Simulation summary

When NbNi₂Ag in P4/mmm is calculated with LDA (remark: doubtful: it includes the strain energy of another functional's geometry), the formation energy per atom is 0.01 eV per atom. When BaAg₂SiS₂Te₂ in C2 is calculated with PET-MAD-S 1.6 (machine-learned potential), the formation energy per atom is -0.85 eV per atom. When Ba₂ZrGeO₆ in P4/mmm is calculated with MACE-MPA-0 (machine-learned potential), the formation energy per atom is -2.80 eV per atom. We ran PET-OMat-S (machine-learned potential) on LiIrSe₂ in P3̄m1 and found that its formation energy per atom is -0.64 eV per atom. We ran HSE06 on GeHgSeTe in P-6m2 (remark: doubtful: it includes the strain energy of another functional's geometry) and found that its formation energy per atom is -0.03 eV per atom. When LaPtGe in I41md is calculated with HSE06 (remark: doubtful: it includes the strain energy of another functional's geometry), the formation energy per atom is -1.24 eV per atom. When AuInPd in R3̄m is calculated with r2SCAN, the formation energy per atom is -0.24 eV per atom. We ran PET-OMat-S (machine-learned potential) on Ti₃W₂Al in P4/mmm and found that its formation energy per atom is -0.14 eV per atom.